Computed values

gaseous hmds, name: bis(trimethylsilyl)aminyl radical by binary-encounter-Bethe (BEB) theory on Hartree-Fock orbitals with an ωB97M-V threshold (remark: not checked against measurements) → total electron-impact ionization cross section at 10 eV 0.114 Å², total electron-impact ionization cross section at 12 eV 0.458 Å², total electron-impact ionization cross section at 15 eV 2.22 Å², total electron-impact ionization cross section at 20 eV 8.14 Å², total electron-impact ionization cross section at 30 eV 16.6 Å², total electron-impact ionization cross section at 50 eV 23.5 Å²
amorphous In-Ga-Zn oxide (In:Ga:Zn = 1:3:6), Zn atom (neighbours O at 1.96, 2.03, 2.21 and 2.27 Å; H at 1.63 Å; nearest metal Ga at 3.06 Å; 1.63 Å from the defect) at interstitial H (charge -1; as H on metal; nearest metals Zn at 1.6 Å, Zn at 1.7 Å, Ga at 2.3 Å, Zn at 2.8 Å and In at 3.1 Å) by LAK on r2SCAN geometries (remark: such values missed their lab check; a learned potential made the glass; usually not the lowest form at this charge) → quadrupole coupling C_Q of ⁶⁷Zn 15.6 MHz, field-gradient asymmetry η 0.74
non-crystalline InGaZnO4 formed by cooling at 270 kelvin per picosecond, O atom (neighbours Zn at 1.98 Å (which has 4 O), Zn at 1.99 Å (5 O), In at 2.04 Å (4 O), Zn at 2.18 Å (4 O); 3.21 Å from the defect) at an O vacancy (charge +2; the missing O was bonded to 2 In and 1 Ga; nearest metals Ga at 1.9 Å, In at 2.4 Å, In at 2.6 Å, Ga at 3.5 Å and Ga at 3.5 Å) by HSE06 ΔSCF on r2SCAN geometries (remark: not checked against measurements; a learned potential made the glass; without the cell's charged background, about 0.2 eV higher per unit of positive charge) → core-level O 1s binding-energy shift (relative to its element's mean in the defect-free film) 0.11 eV
diamond cubic Si [Fd-3m, no. 227], As at an interstitial site, charge +1, no free-carrier scattering, 1e20 defects/cm³ by HSE06 (partly with r2SCAN force constants) + T-matrix and Boltzmann transport (remark: the same calculation in r2SCAN missed its lab check on dopants that give free carriers; from a small supercell, whose images affect the defect strongly) → reduction of the lattice thermal conductivity at 300 K 64 %, added thermal resistivity at 300 K 10 m K/kW
cubic BN, Zn-on-B substitution, in its lowest form at each charge by r2SCAN meta-GGA (remark: one charge would lose its carrier to a band; not checked against measurements) → transition level above valence band (+1/0) -0.14 eV, pressure coefficient of the transition level's height above the valence band (+1/0) 0 meV/GPa, pressure coefficient of the transition level's depth below the conduction band (+1/0) 3 meV/GPa
wurtzite GaN with 6.25% Mg on the cation sublattice compensated by V_N on 2.08% of N sites, stress-free, one quasi-random Ga45Mg3N47 cell, single domain by r2SCAN+rVV10 (remark: not checked against measurements) → elastic constant C11 329 GPa, elastic constant C12 128 GPa, elastic constant C13 95 GPa, elastic constant C33 366 GPa, elastic constant C44 87 GPa
amorphous In-Ga-Zn oxide (In:Ga:Zn = 1:1:2), O atom (bonded to 2 Ga and 1 Zn; 3.53 Å from the defect) at an O vacancy (charge 0; the missing O was bonded to 2 Ga and 1 Zn; nearest metals Ga at 1.5 Å, Ga at 1.8 Å, Ga at 3.2 Å, Zn at 3.3 Å and Zn at 3.4 Å) by r2SCAN meta-GGA (remark: such values missed their lab check; a learned potential made the glass; includes a lasting rearrangement of the glass) → quadrupole coupling C_Q of ¹⁷O 6.53 MHz, field-gradient asymmetry η 0.65
8-formula-unit perovskite SrHfO3 cell containing 1 Mg in place of Hf and 1 vacant O site, lowest arrangement found, stress-free, space group P1, pseudocubic axes a ≤ b ≤ c, single domain at 0 K and fixed strain by r2SCAN+rVV10 with PBEsol's Born charges and ε∞ (remark: not checked against measurements) → permittivity between fields of ±1 MV/cm (along a) 27.2, polarization induced by 1 MV/cm (along a, in the stiffer sense) 2.31 μC/cm², energy density stored at 1 MV/cm (along a, in the stiffer sense) 1.15 J/cm³, polarization induced by 1 MV/cm (along a, in the softer sense) 2.32 μC/cm², energy density stored at 1 MV/cm (along a, in the softer sense) 1.17 J/cm³